{"compound": "monoclinic ZrO2", "space_group": "P21/c", "system": "complex formed by a substitutional Sc impurity at the Zr site and a substitutional C impurity at the O site (Sc_{Zr}–C_{O}), charge +1, spin 1, on the O site with 3 Zr at a mean 2.09 Å, about C1 symmetry, nucleus: O with 3 Zr at 2.04 to 2.13 Å, 2.74 Å from the atom with the most spin", "method": "hybrid DFT (HSE06)", "isotropic ¹⁷O hyperfine coupling a [MHz]": -8.23, "axial ¹⁷O hyperfine coupling b (A∥ = a + 2b) [MHz]": -3.35, "quadrupole coupling eQVzz/h of ¹⁷O [MHz]": -0.69, "field-gradient asymmetry η": 0.69, "net spin on the atom (in its Voronoi cell) [electrons]": 0.045, "net s spin on the atom (in its PAW sphere) [electrons]": 0.002}
{"compound": "theta-Al2O3", "space_group": "C2/m", "system": "Mg on Al's site next to Mg on Al's site, charge 0, spin 1, on the Al site with 6 O at a mean 1.93 Å and the Al site with 6 O at a mean 1.93 Å, about Ci symmetry, nucleus: O with 3 Al at 1.76 to 1.89 Å, 2.95 Å from the atom with the most spin, mean of 2 alike", "method": "PBEsol on HSE06 geometries", "isotropic ¹⁷O hyperfine coupling a [MHz]": -2.05, "axial ¹⁷O hyperfine coupling b (A∥ = a + 2b) [MHz]": -3.72, "quadrupole coupling eQVzz/h of ¹⁷O [MHz]": 2.07, "net spin on the atom (in its Voronoi cell) [electrons]": 0.046}
{"compound": "cassiterite (SnO2)", "system": "complex formed by a substitutional N impurity at the O site and a substitutional N impurity at the O site (N_{O}–N_{O}), charge 0, spin 1, about C2h symmetry, nucleus: O with 3 Sn at 2.06 to 2.07 Å, 2.93 Å from the atom with the most spin, mean of 4 alike", "method": "hybrid DFT (HSE06)", "isotropic ¹⁷O hyperfine coupling a [MHz]": -1.31, "axial ¹⁷O hyperfine coupling b (A∥ = a + 2b) [MHz]": -1.24, "quadrupole coupling eQVzz/h of ¹⁷O [MHz]": 6.49, "field-gradient asymmetry η": 0.08, "net spin on the atom (in its Voronoi cell) [electrons]": 0.012, "net p spin on the atom (in its PAW sphere) [electrons]": 0.010}
{"compound": "polar orthorhombic HfO2", "space_group": "Pca21", "system": "complex formed by an O vacancy and a substitutional Si impurity at the Hf site (V_{O}–Si_{Hf}), charge -3, spin 1/2, on the O site with 3 Hf at a mean 2.10 Å, about C1 symmetry, nucleus: O with 4 Hf at 2.14 to 2.23 Å, 3.47 Å from the atom with the most spin", "method": "PBEsol on HSE06 geometries", "remark": "the electron may be partly the host's own", "isotropic ¹⁷O hyperfine coupling a [MHz]": -11.3, "axial ¹⁷O hyperfine coupling b (A∥ = a + 2b) [MHz]": -5.06, "quadrupole coupling eQVzz/h of ¹⁷O [MHz]": 1.21, "net spin on the atom (in its Voronoi cell) [electrons]": 0.060}
{"compound": "HfSiO4", "space_group": "I41/amd", "system": "B on Si's site next to B on Si's site, charge -1, spin 1/2, about C1 symmetry, nucleus: O with 1 B at 1.63 Å and 2 Hf at 2.31 to 2.32 Å, with the most spin", "method": "r2SCAN on HSE06 geometries", "remark": "this charge is never the stable one; in a test radical the isotropic part was over 25% off the all-electron value", "isotropic ¹⁷O hyperfine coupling a [MHz]": -91.9, "axial ¹⁷O hyperfine coupling b (A∥ = a + 2b) [MHz]": -110}
{"compound": "cubic Y2O3", "space_group": "Ia-3", "system": "Hf on Y's site next to interstitial O, charge 0, spin 1/2, on the Y site with 6 O at a mean 2.28 Å, about C1 symmetry, nucleus: O with 1 O at 2.16 Å, 1 Hf at 2.18 Å and 3 Y at 2.27 to 2.49 Å, 2.16 Å from the atom with the most spin", "method": "PBEsol on HSE06 geometries", "remark": "this charge is never the stable one", "isotropic ¹⁷O hyperfine coupling a [MHz]": -50.0, "axial ¹⁷O hyperfine coupling b (A∥ = a + 2b) [MHz]": -53.1, "quadrupole coupling eQVzz/h of ¹⁷O [MHz]": -4.76, "net spin on the atom (in its Voronoi cell) [electrons]": 0.347}
{"compound": "MgO", "space_group": "Fm-3m", "system": "N on O's site next to a vacancy of Mg, charge 0, spin 1/2, about Cs symmetry, nucleus: O with 5 Mg at 1.99 to 2.06 Å, 2.99 Å from the atom with the most spin", "method": "PBEsol on HSE06 geometries", "remark": "this charge is never the stable one", "isotropic ¹⁷O hyperfine coupling a [MHz]": -7.98, "axial ¹⁷O hyperfine coupling b (A∥ = a + 2b) [MHz]": -5.67, "quadrupole coupling eQVzz/h of ¹⁷O [MHz]": 1.00, "net spin on the atom (in its Voronoi cell) [electrons]": 0.035}
{"compound": "α-quartz GeO2", "space_group": "P3121", "system": "complex formed by a substitutional P impurity at the Ge site and a substitutional Hf impurity at the Ge site (P_{Ge}–Hf_{Ge}), charge 0, spin 1/2, about C1 symmetry, nucleus: O with 2 Ge at 1.73 to 1.79 Å, 1.79 Å from the atom with the most spin, the lower in isotropic coupling's size of 2 such", "method": "r2SCAN on HSE06 geometries", "remark": "this charge is never the stable one; in a test radical the isotropic part was over 25% off the all-electron value", "isotropic ¹⁷O hyperfine coupling a [MHz]": -51.4, "axial ¹⁷O hyperfine coupling b (A∥ = a + 2b) [MHz]": -20.4}
{"compound": "ordered Hf0.5Zr0.5O2", "space_group": "Pc", "system": "complex formed by a substitutional La impurity at the Hf site and a substitutional Al impurity at the Zr site (La_{Hf}–Al_{Zr}), polar orthorhombic phase, Hf and Zr in alternate (001) planes, charge -1, spin 1/2, about C1 symmetry, nucleus: O with 1 Al at 1.88 Å, 1 Hf at 2.11 Å, 1 O at 2.11 Å and 1 La at 2.49 Å, with the most spin", "method": "PBEsol on HSE06 geometries", "remark": "this charge is never the stable one", "isotropic ¹⁷O hyperfine coupling a [MHz]": -38.0, "axial ¹⁷O hyperfine coupling b (A∥ = a + 2b) [MHz]": -67.1, "quadrupole coupling eQVzz/h of ¹⁷O [MHz]": -6.11, "net spin on the atom (in its Voronoi cell) [electrons]": 0.431}